Simulation summary

Compound	Space group	System	Theory	Result
(1 1 0)-oriented tetragonal Ru₂PtCuAl₂ surface	P4/mmm	4.3 Å film	r2SCAN+rVV10+SOC	work function 4.67 eV
IrAgCu6	P4/mmm	Mg substituting for Ag, 1 in 4	DFT-PBEsol	substitution energy -0.48 eV